* gas-phase unimolecular decomposition of the RuFCl cation to RuF + Cl⁺: ωB97M-V//ωB97X-D3(BJ) (remark: not checked against measurements) D(0 K) 6.99 eV
* the gas-phase dissociation MoO2EtCl⁻ → MoO2Et⁻ (rearranged) + Cl: ωB97M-V//ωB97X-D3(BJ) (remark: not checked against measurements) D(0 K) 3.76 eV
* gas-phase unimolecular decomposition of the CH2FCN cation to CH2CN + F⁺, parent molecule: fluoroacetonitrile: ωB97M-V//ωB97X-D3(BJ) (remark: not checked against measurements) D(0 K) 9.32 eV
* gas-phase reaction AlF(NH2)2⁻ → Al(NH2)2⁻ + F: ωB97M-V//ωB97X-D3(BJ) (remark: not checked against measurements; the ion is at best metastable) D(0 K) 5.55 eV
* gas-phase dissociation Cu(nacnac)(CO)⁻ → Cu(CO) + nacnac⁻, nacnac: N,N'-dimethyl-2,4-pentanediiminato: ωB97M-V//ωB97X-D3(BJ) (remark: not checked against measurements; more diffuse functions might bind the anion more; the ion is at best metastable) D(0 K) 2.43 eV
* gas-phase dissociation InMe3(PH3)⁻ (in loosely held pieces) → InMe2(PH3) + CH3⁻: ωB97M-V//ωB97X-D3(BJ) (remark: not checked against measurements) D(0 K) 2.80 eV
* the gas-phase dissociation AuMe2(PMe3)⁺ → AuMe2⁺ + PMe3: ωB97M-V//ωB97X-D3(BJ) (remark: not checked against measurements) D(0 K) 2.69 eV
* gas-phase dissociation RhI4⁺ (rearranged) → RhI3⁺ (rearranged) + I: ωB97M-V//ωB97X-D3(BJ) (remark: not checked against measurements; unsure, as CCSD(T) disagrees; a ground state's spin is unsure) D(0 K) 1.61 eV